Computed values

formula & symmetry & method & G-modulus [GPa] & elastic modulus (E) [GPa] & Poisson ratio & ρ [g cm⁻³] & bulk modulus (K) [GPa] & A^U \\
\hline
AlMg$_{15}$ & P$\bar{6}$m2 & DFT (r2SCAN) & 23.2 & 58.8 & 0.26 & 1.84 & 41.5 & 0.11 \\
Pd$_6$FeHf & P4/mmm & DFT (r2SCAN) & 78.6 & 207 & 0.32 & 12 & 189 & 0.75 \\